With HSE06 on r2SCAN+rVV10 geometries, we obtain for an isolated slab with 6 metal-atom layers built from bulk P42/nmc ZrO2 in the (001) orientation (indexed on a 3.6 × 3.6 × 5.2 Å cell, with 1 × (O added as a peroxide) on each face per 26 Å² cell) (remark: not checked against measurements; the k-mesh can miss a band edge) an E_vac − E_VBM averaged over both surfaces of 8.20 eV, a mean electron affinity of the two faces of 3.21 eV and a calculated VBM–CBM gap (counting any surface states) of 4.99 eV. Calculations on a substrate-free HfO2 film 8 cation layers thick, cut parallel to the (-101) plane of the monoclinic P21/c crystal (with 5 H2O taken up on each face per 35 Å² cell) with r2SCAN+rVV10 (remark: the same calculation in HSE06 missed its lab check; some molecules are loosely bound and turn easily; sensitive to the arrangement of H; the k-mesh can miss a band edge) yield an ionization energy (IE) from the bulk VBM to the higher of the two faces' vacuum levels of 6.07 eV and an ionisation energy from the bulk band edge (face with the lower vacuum level) of 5.96 eV. With one-shot HSE06 on r2SCAN+rVV10 orbitals and geometries, we obtain for a free-standing (10-10) film of 4 cation layers cut from wurtzite (P63mc) GaN (bare) (remark: this method missed its lab check; the k-mesh can miss a band edge) a mean bulk-based ionization potential (IP) of the top and bottom surfaces of 6.64 eV. With r2SCAN+rVV10, we obtain for a free-standing (100) film of 6 cation layers cut from antipolar orthorhombic (Pbca) Hf0.5Zr0.5O2 (indexed on a 10.0 × 5.2 × 5.1 Å cell, Hf and Zr in alternate planes, 1×2 cell, bare) (remark: not checked against measurements; the k-mesh can miss a band edge) an E_vac − E_VBM averaged over both surfaces of 7.40 eV, a mean electron affinity of the two faces of 3.26 eV and a calculated VBM–CBM gap (counting any surface states) of 4.15 eV.